Simulation summary

With r2SCAN, we obtain for a neutral O vacancy in YBCO-247 (Ba4Y2Cu7O15) (O-rich) a defect formation enthalpy ΔH_f of 1.3 eV.
With r2SCAN, we obtain for a neutral vacant strontium site in InPtSr [Pnma, no. 62] (Sr-rich) a defect formation enthalpy ΔH_f of 2.8 eV.
Calculations on a neutral vacant oxygen site in SnGa4O8 [C2/m, no. 12] (O-rich) with r2SCAN yield a defect formation enthalpy ΔH_f of 4.4 eV.
With r2SCAN, we obtain for a neutral vacant oxygen site in Hf7Ca2O16 [R-3, no. 148] (O-rich) a defect formation enthalpy ΔH_f of 6.2 eV.
Calculations on a neutral vacant tantalum site in TaAg3S4 [P-43m, no. 215] (Ta-rich) with r2SCAN yield a defect formation enthalpy ΔH_f of 6.2 eV.
With r2SCAN, we obtain for a neutral Se vacancy in LiZn2AlSe4 [I-42m] (Se-rich) a defect formation enthalpy ΔH_f of 3.8 eV.
With r2SCAN, we obtain for a neutral vacant oxygen site in orthorhombic TiGd2O5 (O-rich) a defect formation enthalpy ΔH_f of 5.9 eV.
Calculations on a neutral vacant indium site in InY2 [P63/mmc, no. 194] (In-rich) with PBEsol yield a defect formation enthalpy ΔH_f of 2.4 eV.
Calculations on a neutral vacant copper site in wurtzite-stannite CZGeS (Cu-rich) with r2SCAN yield a defect formation enthalpy ΔH_f of 0.5 eV.
With r²SCAN+U, we obtain for a neutral V vacancy in MgV4O10 [P-1] (V-rich) a defect formation enthalpy ΔH_f of 6.4 eV.
With r²SCAN+U, we obtain for a neutral vacant oxygen site in dicobalt diphosphate [P21/c, no. 14] (O-rich) a defect formation enthalpy ΔH_f of 4.2 eV.
With r2SCAN, we obtain for a neutral Te vacancy in KBiGeTe3 [P3m1] (Te-rich) a defect formation enthalpy ΔH_f of 1.9 eV.
With r²SCAN+U, we obtain for a neutral O vacancy in TiNbSbO6 [P-1] (O-rich) a defect formation enthalpy ΔH_f of 4.5 eV.
Calculations on a neutral vacant barium site in Cu2Pd3Ba [P6/mmm, no. 191] (Ba-rich) with PBEsol yield a defect formation enthalpy ΔH_f of 4.4 eV.
With r²SCAN+rVV10, we obtain for a neutral vacant silver site in ZrAg2Te3 [C2/m, no. 12] (Ag-rich) a defect formation enthalpy ΔH_f of 0.3 eV.
Calculations on a neutral Cd vacancy in MgCd2ZnTe4 [I-4] (Cd-rich) with r²SCAN+rVV10 yield a defect formation enthalpy ΔH_f of 3.1 eV.